Q: What does r²SCAN give for KBiHgF6 (P-31c)?
A: The n(Hg 5d) per atom summed over filled states is 9.9, the mean energy of the filled mercury 5d states measured from the valence band edge is -4.07 eV, the n(F 2p) per atom summed over filled states is 5.7 and the mean energy of the filled fluorine 2p states measured from the valence band edge is -2.54 eV.

Q: What does r2SCAN+U give for NaCoHP2O7 (P1)?
A: The average Na Bader charge is 0.91 e, the average Co Bader charge is 1.50 e, the average H Bader charge is 0.66 e, the average P Bader charge is 3.88 e and the average O Bader charge is -1.55 e.

Q: What does r²SCAN give for AuSbTeO6 (P-31c)?
A: The electric field gradient (EFG) V_zz at antimony nuclei is 7.11 ×10²¹ V/m², the EFG asymmetry (Sb) is 0.00, the absolute value of eQV_zz/h at the antimony nucleus is 93.4 MHz, the highest NQR transition frequency for Sb is 28.0 MHz, the electric field gradient (EFG) V_zz at tellurium nuclei is 5.47 ×10²¹ V/m² and the EFG asymmetry (Te) is 0.00.

Q: What does r2SCAN+rVV10 give for C12H10F3N3O (P-1)?
A: The mean atomic volume is 9.8 A^3/atom.